Simulation summary

## rearranged form of amorphous Al2O3 with F, one impact of a neutral 50 eV Ar atom, incident along the normal, aimed at a point 0.1 Å from the highest Al atom, on a line that passes 0.84 Å from F 1.3 Å above the top and 0.10 Å from Al at the top, slab at 0 K
PBEsol on r2SCAN geometries results
remark: not checked against measurements; one trajectory, not a mean; a learned potential made the glass
E(relaxed slab) + E(departed species at rest) − E(initial slab) − E(free projectile): 1.42 eV

## zircon (ZrSiO4), Zn(i)
DD-RSH-CAM results
remark: this charge state isn't settled
nearest-neighbor Zn-O distance (charge state +2): 1.89 Å
nearest-neighbor Zn-O distance (charge state +1): 1.92 Å
nearest-neighbor Zn-O distance (charge state 0): 2.00 Å
nearest-neighbor Zn-O distance (charge state -1): 2.02 Å
nearest-neighbor Zn-O distance (charge state -2): 1.92 Å
nearest-neighbor Zn-Si distance (charge state -4): 2.36 Å

## hydroxylated α-cristobalite SiO2(101) (single silanols, 4.9 OH/nm²), band of the Si-O stretch of OH bonded to Si (mixed with the bend of OH bonded to Si; motion of the slab's own bonds; the lower in wavenumber of 2 such; one mode per cell) at the reacting site after the step O-HfCl3* + H2O2 → O-HfCl2(OOH)* + HCl (earlier: HfCl4 binds at O-H and loses Cl as HCl), computational cell 1.6 nm² in area
r2SCAN+rVV10 results
remark: the product may have lower forms
mean length of the bonds involved in the stretch: 1.628 Å
longitudinal interatomic force constant (Cartesian IFC) of the bond: 25.6 eV/Å²
weight of the assigned motion in the band: 50 %

## isolated Pd adatom at a close-packed step edge of Ir(100)
r2SCAN+rVV10 results
remark: this method missed its lab check on metal adatoms
ΔE_ads at the bottom of the step, from the free atom (negative for exothermic adsorption): -5.014 eV

## zinc-blende ZnS in F-43m, S on Zn's site, net spin 1 μB at charge +1 and 0 μB at charge 0
DD-r2SCAN results
configuration-coordinate difference ΔQ between the q = +1 and q = 0 equilibrium geometries: 4.21 amu^½ Å
ΔR_max between charge states +1 and 0: 0.58 Å

## HI on η2-CuAl(001), Al/Cu termination, axes chosen so that b < c < a
rev-vdW-DF2 results
remark: some starts fell apart, so it may be short-lived
shortest I–Al bond length between adsorbate and surface: 3.10 Å
intra-adsorbate I–H bond length: 1.66 Å

## Ru(10-10) whose terrace holds 1.1 F atoms per nm², etch step *RuF4 + *F → RuF5(g) (the Ru is an adatom, and takes F from the terrace), periodic surface cell, 0.92 nm² in area
r2SCAN+rVV10 results
remark: not checked against measurements; its electronic state is in doubt; other bonds change too; r2SCAN+rVV10's magnetism here may be an artefact; the open-shell product is less sure
ΔE to the separated products: 6.43 eV
reaction energy of the product desorption step: 6.40 eV

## clean β-Si3N4(0001) surface, B atom (bonded to 4 H and B; 2.9 Å above the adsorbate-free surface's top heavy atom) of intact adsorbed B2H6, areal coverage of 0.67 per square nanometer
r2SCAN ΔSCF on r2SCAN+rVV10 geometries results
remark: not checked against measurements; the surface is metastable, as it has a lower form; at best metastable, as a reacted form is lower
B 1s core-level shift (CLS) from the line of B with bonds to 4 H and to B in gas-phase B2H6: -0.74 eV
initial-state B 1s binding energy shift with respect to B bound to 4 H and another B in gaseous B2H6: 0.84 eV
final-state contribution to the B 1s core-level shift relative to B bonded to 4 H and B in gas-phase B2H6: -1.58 eV

## luzonite Ga3AlAs4 in P-43m, Li on Ga's site, an ordered alloy
DFT-r2SCAN results
nearest-neighbor Li-As distance (charge state 0): 2.45 Å
Li dopant offset from the lattice site at q = 0: 0.02 Å
nearest-neighbor Li-As distance (charge state -1): 2.42 Å
Li dopant offset from the lattice site at q = -1: 0.01 Å
nearest-neighbor Li-As distance (charge state -2): 2.43 Å
Li dopant offset from the lattice site at q = -2: 0.01 Å

## GaN, Mn(Ga)–As(N) complex, charge 0, spin 2, about C3v symmetry, nucleus: Mn with 3 N at 1.99 to 2.00 Å and 1 As at 2.31 Å, part of the defect and with the most spin
r2SCAN on HSE06 geometries results
remark: not checked against measurements
nuclear quadrupole coupling constant of ⁵⁵Mn: 124 MHz

## monoclinic HfO2 in P21/c, C on O's site next to Sr on Hf's site, charge -1, spin 1/2, on the O site with 3 Hf at a mean 2.08 Å, about C1 symmetry, nucleus: Sr with 6 O at 2.27 to 2.48 Å, part of the defect, 2.86 Å from the atom with the most spin
DFT-HSE06 results
remark: the isotropic part lacks core polarization
principal HFCC A(⁸⁷Sr), smallest in magnitude: 1.31 MHz
strontium-87 hyperfine tensor eigenvalue with the middle absolute value: 1.85 MHz
largest-magnitude principal value of the ⁸⁷Sr hyperfine tensor: 2.38 MHz

## tetragonal ordered Mg0.5Zn0.5Se in P-4m2, Na(Mg), ordered phase of the alloy
r2SCAN+rVV10 results
nearest-neighbor Na-Se distance (charge state +1): 2.71 Å
Na dopant offset from the lattice site at q = +1: 1.93 Å
nearest-neighbor Na-Se distance (charge state 0): 2.68 Å
Na dopant offset from the lattice site at q = 0: 0.13 Å

## near-interface Zn_Hf in an a-HfO2/a-InGa3Zn2O8 stack, distance to interface 2 = 0.9 Å, in a-HfO2, O coordination number 6
TASK results
remark: one site in one model; one charge is only metastable; the glass itself may hold the carrier; includes a wider rearrangement of the stack; involves a charge at which the stack's own anions bond to each other; not converged with the cell's size; the same calculation in HSE06 missed its lab check
thermodynamic transition level ε(+2/+1) relative to the valence band maximum of amorphous InGa3Zn2O8: -0.30 eV
thermodynamic transition level ε(+2/0) relative to the valence band maximum of amorphous InGa3Zn2O8: -0.30 eV
thermodynamic transition level ε(+1/0) relative to the valence band maximum of amorphous InGa3Zn2O8: -0.30 eV

## silicon-rich hydrogenated amorphous silicon nitride (SiN:H) with 13% H (modelled as Si52N56H16), one He atom
r2SCAN on r2SCAN+rVV10 geometries results
remark: not checked against measurements; the glass is a bond-switching model
insertion energy at the most favorable site (from the gas phase, negative when bound, median across 5 cells): 0.03 eV

## a free-standing (111) film of 6 cation layers cut from polar orthorhombic (Pca21) HfO2, polar axis c, with 1 × (OH⁻ added on the positive face and H⁺ added on the negative face), doped with 1 La for Hf and 1 interstitial H per 45 Å² cell, dopants in the outermost cation layer at the polarization's positive face
PBEsol on r2SCAN+rVV10 geometries results
remark: not checked against measurements; includes a lasting rearrangement of the host; sensitive to the arrangement of H
doping-induced change in the vacuum level difference (positive polar surface minus negative polar surface): -0.73 eV

## AlN, O(N)–Ge(Al) complex, charge +1, spin 1/2, about Cs symmetry, nucleus: Ge with 3 N at 1.89 to 1.90 Å, part of the defect and with the most spin
PBEsol on HSE06 geometries results
remark: this charge is never the stable one; the isotropic part lacks core polarization
⁷³Ge isotropic HF parameter a: -523 MHz
⁷³Ge dipolar hyperfine constant T (A∥ = a_iso + 2T): -18.6 MHz

## an O vacancy near the interface of SiO2 on the polar faces of 4H-SiC (model 3), 0.6 Å into the amorphous SiO2 from interface 2, the C face, (000-1), of 4H-SiC against SiO2, total charge 0, reaction: Si-C + H2O → Si-OH + H-C
DFT-r2SCAN results
remark: one path at one site in one model; the bonds that change differ from those named; may include a change elsewhere in the stack; not checked against measurements
forward activation energy: 3.03 eV
activation energy of the reverse reaction: 3.18 eV
reaction energy, ΔE: -0.15 eV

## rutile-structured SnO2(110) after surface fluorination to 9.3 F/nm², reaction Sn* + 4 F* + THF(g) → Sn vacancy + SnF4(THF)(g) at a top Sn atom (originally bonded to 5 O and 1 F), periodic surface cell, 1.29 nm² in area
RPBE//r2SCAN+rVV10 results
remark: not checked against measurements; sensitive to the slab's thickness
overall reaction energy per atom removed: 2.14 eV

## (0001)-oriented wurtzite Al0.67Sc0.33N between short-circuited titanium-terminated TiN(111) electrodes, 8 cation planes thick, ordered alloy with zigzag chains of the rarer cation, rock-salt TiN strained to fit the film, abrupt single-domain model, with 1/3 N removed and 1/3 O added for each outermost cation at its top interface, polarized away from the top interface
RPBE on r2SCAN+rVV10 geometries results
remark: not checked against measurements; the electrode is strained by up to 5.6%; includes any change in the interface's reconstruction
change in total energy upon N replacement at the stoichiometric interface, relative to N2 and O2 at 0 K, uncorrected: -2.03 eV per N replaced

## trigonal Ta2C in P-3m1, Rh(i)
PBEsol on r2SCAN geometries results
remark: not checked against measurements
E_sol(Rh) vs. bulk Rh: 4.92 eV

## heavily Ce-doped α-Ga2O3 (R-3c), [Ce] = 6.5×10²⁰ cm⁻³ (1.56% of Ga sites), periodic dopants in charge state q = 0, undoped lattice parameters from r2SCAN, w/o SOC
TASK on r2SCAN geometries results
remark: not checked against measurements; dopant states pin the Fermi level, so the carrier count is an estimate
electron Fermi energy referenced to the conduction band edge: 0.277 eV

## bare MgO(100) surface, ordered monolayer of C6H6O (R-OH → RO* + H*, R = phenyl, H* on a surface anion), coverage 4.55 molecules nm⁻², 2 per surface cell
r2SCAN+rVV10 on rev-vdW-DF2 geometries results
remark: not checked against measurements; protons moved, so the layer isn't quite the equation's product
per-molecule reaction energy ΔEr (from the uncoated surface and gaseous reactant, ΔEr < 0 favorable): -1.16 eV

## H interstitial in an amorphous Ga-Zn mixed oxide (Ga:Zn = 2:1 by moles of metal), Δμ = 0 relative to ½H2, EF = CBM, sample 7 with 168 atoms
DFT-HSE06 results
remark: a learned potential made the glass; the activation energy is too high, to judge by measurements
ΔEf(min) + ΔEm(long-range) for charge state +1: 0.69 eV

## Si(100)-(2×1), with one H on each dimer atom, etch step (*Si)2(*SiH)Si• + C2F6(g) → (*Si)2(*SiH)SiF + CF3(CF2)(g) (the dangling bond taking F from C2F6), 1.18 nm² cell
r2SCAN+rVV10 results
remark: not checked against measurements
E_ads = E(surface + reactant) − E(surface) − E(reactant): -0.26 eV
relative energy of the separated products (separated reactants = 0): -0.49 eV
reaction energy before product desorption (relative to isolated reactants): -0.73 eV
energy required to desorb the volatile reaction product: 0.24 eV

## a-In–Ga–Zn–O with cation ratio In:Ga:Zn = 10:1:1, O atom (bonded to 2 In, 1 Ga and 1 Zn; 3.07 Å from the defect) at an O vacancy holding one H (charge +1; as H on metal; the missing O was bonded to 2 Ga and 1 Zn; nearest metals Ga at 1.8 Å, Zn at 1.9 Å, Ga at 2.8 Å, Ga at 3.2 Å and In at 3.5 Å)
DFT-r2SCAN results
remark: such values missed their lab check; a learned potential made the glass
C_Q(¹⁷O): 4.19 MHz
η (EFG): 0.78

## reaction MoO2(acac)2* → MoO2(CH3C(O)CC(CH3)O)(acac)* + H* on Mo(110) precovered with 24.0 B per nm², 1.75 nm² cell, acac: acetylacetonate
rev-vdW-DF2 results
remark: this method missed its lab check on clean surfaces' barriers; a ligand has nearly left the adsorbed molecule; the barrier may be too high, as the path starts above the reactants' lowest state; the search may have missed a lower arrangement of the layer
activation energy from the adsorbed reactant: 1.79 eV

## m-ZrO2, Cl(O)–Ca(Zr) complex, charge 0, spin 1/2, on the O site with 3 Zr at a mean 2.09 Å, about C1 symmetry, nucleus: Zr with 7 O at 2.06 to 2.24 Å, 2.22 Å from the atom with the most spin
DD-PBE0 on HSE06 geometries results
remark: this charge is never the stable one; the isotropic part is numerically unsure by about 3 MHz; the isotropic part lacks core polarization
⁹¹Zr Fermi contact term A_iso: 7.97 MHz

## TiN(111)–Hf0.5Zr0.5O2–TiN(111) sandwich structure with Hf0.5Zr0.5O2 in the orthorhombic phase, Ti atom (bonded to 2 O at 1.97 to 2.21 Å, 3 N at 1.99 to 2.10 Å and 1 F at 2.22 Å; bonded to the added F; in the electrode's outer plane that the polarization points towards) at interstitial F (1.1 Å outside the electrode's outer plane that the polarization points towards) in a stack
r2SCAN ΔSCF results
remark: atoms' shifts narrowly missed their lab check; one small model of the interface; the stack's own moments are left out
Ti 2p core-level shift relative to the same atom in the defect-free structure: 0.08 eV

## Cl diffusion along the coincidence interface of W(001) with TiN(001), periodic interface cell with 8:9 surface cells, 45° between the lattices, TiN strain -0.2% × -0.2%
DFT-PBEsol results
remark: the same calculation in r2SCAN missed its lab check; an idealized interface; may depend on the cell's width
Em of the Cl interstitial/interstitialcy along [-100]: 2.72 eV

## orthorhombic Ta3N5 in Cmcm, Mn(Ta), occupying 8f with 6 N neighbours at an average 2.09 Å
DD-RSH-CAM results
remark: less sure for a partly filled d or f shell; a charge may not be stable; this method missed its lab check
charge-state transition level (2+/+) referenced to the VBM: 0.03 eV
charge-state transition level (2+/+) under the CBM: 2.28 eV

## pristine W(110), ordered monolayer of the thiol C8H18S (R-SH → RS* + ½ H2, R = octyl)
rev-vdW-DF2 results
remark: not checked against measurements; a small difference, which magnifies errors
energy change per molecule added on taking the packing density from 3.54 to 4.04 per nm² (negative if energy is released): -2.3 eV

## HfB2 in P6/mmm, C migration by the interstitial mechanism, at the highest saddle for diffusion in three dimensions, C next to 2 B and 2 Hf
DFT-r2SCAN results
remark: rough, from a coarse k-mesh
relaxation volume ΔV_rel: 10.6 Å³